Computed values

We ran LAK on r²SCAN geometries on an O atom (bonded to 2 In and 1 Zn; 3.36 Å from the defect) at interstitial H (charge -1; as a hydroxyl; nearest metals Ga at 2.5 Å, In at 2.7 Å, Zn at 3.0 Å, In at 3.4 Å and In at 3.5 Å) in a-InGaZnO4 model prepared by cooling at 270 K/ps (remark: such values missed their lab check; a learned potential made the glass; it may ionize in a larger cell; metals trap two of the electrons, and in HSE06 such forms are almost never as stable as charge +1) and found that its ¹⁷O quadrupole coupling C_Q (eQV_zz/h) is 5.13 MHz.